DFT results

Calculations on the 119Sn Mössbauer effect in AgCrSnS3 (Cmcm, no. 63) with r²SCAN yield an isomer shift against CaSnO3 or SnO2 (Sn) of 2.51 mm/s, a quadrupole splitting (Sn) of 1.42 mm/s, a field gradient Vzz (Sn) of -17.1 ×10²¹ V/m² and a field gradient's asymmetry (Sn) of 0.00.

With r²SCAN, we obtain for the 119Sn Mössbauer effect in Li2MnSnCl6 (R3, no. 146) an isomer shift against CaSnO3 or SnO2 (Sn) of 4.39 mm/s, a quadrupole splitting (Sn) of -0.12 mm/s, a field gradient Vzz (Sn) of 1.45 ×10²¹ V/m² and a field gradient's asymmetry (Sn) of 0.03.

Calculations on the 119Sn Mössbauer effect in In4SnBr6 (P4/mnc, no. 128) with r2SCAN+rVV10 yield an isomer shift against CaSnO3 or SnO2 (Sn) of 4.23 mm/s, a quadrupole splitting (Sn) of 0.33 mm/s, a field gradient Vzz (Sn) of -4.04 ×10²¹ V/m² and a field gradient's asymmetry (Sn) of 0.00.

With r²SCAN, we obtain for the 119Sn Mössbauer effect in Ta2FePdSn2 (I-42d, no. 122) an isomer shift against CaSnO3 or SnO2 (Sn) of 1.39 mm/s, a quadrupole splitting (Sn) of 0.23 mm/s, a field gradient Vzz (Sn) of 2.41 ×10²¹ V/m² and a field gradient's asymmetry (Sn) of 0.98.

With r²SCAN, we obtain for the 119Sn Mössbauer spectrum of Pd2RhSn (I-4m2) an isomer shift against CaSnO3 or SnO2 (Sn) of 1.45 mm/s, a quadrupole splitting (Sn) of -0.01 mm/s, a field gradient Vzz (Sn) of 0.12 ×10²¹ V/m² and a field gradient's asymmetry (Sn) of 0.00.

With r²SCAN, we obtain for the 119Sn Mössbauer effect in Sc6Ir5Sn (Immm, no. 71) an isomer shift against CaSnO3 or SnO2 (Sn) of 1.96 mm/s, a quadrupole splitting (Sn) of 0.09 mm/s, a field gradient Vzz (Sn) of -0.99 ×10²¹ V/m² and a field gradient's asymmetry (Sn) of 0.45.

With r²SCAN, we obtain for the 119Sn Mössbauer spectrum of In2Ga2Sn (C2/m) an isomer shift against CaSnO3 or SnO2 (Sn) of 2.39 mm/s, a quadrupole splitting (Sn) of 0.64 mm/s, a field gradient Vzz (Sn) of -7.54 ×10²¹ V/m² and a field gradient's asymmetry (Sn) of 0.33.

Calculations on the 119Sn Mössbauer effect in Sc2Pd4InSn (R-3m, no. 166) with r²SCAN yield an isomer shift against CaSnO3 or SnO2 (Sn) of 1.43 mm/s, a quadrupole splitting (Sn) of -0.02 mm/s, a field gradient Vzz (Sn) of 0.185 ×10²¹ V/m² and a field gradient's asymmetry (Sn) of 0.00.